Simulation summary

Er7Ir2Se2 in Imm2
functional: r2SCAN
remark: 4f moments left out
net magnetization: 0.0 μB per atom

(NH<sub>4</sub>)<sub>3</sub>Pb<sub>3</sub>BiTe<sub>4</sub>F<sub>4</sub> in P3m1, #156
functional: optB86b-vdW
ρ<sub>calc</sub>: 5.27 g/cc
formation energy with respect to competing phases: 16 meV per atom

WTc<sub>3</sub> (110) in P4<sub>2</sub>/mmc, #131
functional: r2SCAN
surface energy per unit area: 3.2 J/m2

TiO2 in Pbcn
functional: r2SCAN
high-frequency dielectric constant ε<sub>∞</sub> (r2SCAN): 6.86
measured: TiO2 (rutile, P42/mnm): electronic permittivity = 7.33 (low temperature)

RbTe<sub>2</sub>O<sub>6</sub> in R-3m, #166, temperature: 300
functional: HSE06
lattice contribution to the thermal conductivity at 300 K, maximum over all directions (Boltzmann transport, HSE06): 1.56 W/m-K
isotropic average of κ<sub>l</sub> at 300 K in the absence of isotopic disorder (HSE06 Boltzmann transport calculation): 1.54 W/m-K
τ<sub>4ph</sub>⁻¹/τ<sub>tot</sub>⁻¹ for heat-carrying phonons at T = 300 K (HSE06, Boltzmann equation): 20.3 %
phonon mean free path at which the normalized cumulative κ<sub>L</sub> reaches 0.5 (BTE with HSE06, T = 300 K): 2.2 nm
lattice thermal conductivity κ<sub>a</sub> at 300 K (Boltzmann transport, HSE06 hybrid functional): 1.56 W/m-K
HSE06 phonon thermal conductivity in the b direction at 300 K from Boltzmann transport theory: 1.56 W/m-K

CaPtBi in F-43m, #216
functional: r2SCAN
modulus of rigidity: 28 GPa
modulus of elasticity: 74 GPa

Cu<sub>5</sub>S<sub>2</sub>Cl<sub>3</sub> in Cm, #8
functional: r²SCAN, from the optical spectrum
free-carrier plasma energy: 2.22 eV

LiGaTe<sub>2</sub> (lithium gallium ditelluride) in Pna2<sub>1</sub>, #33
functional: r²SCAN+rVV10 with the gap of HSE06, with independent particles
imaginary part of the film's refractive index at 248 nm: 1.53
film RI at 248 nm: 2.92